We ran PBE on Sc3Ru3P2N [P-62m] and found that its V/N is 14.2 A^3/atom.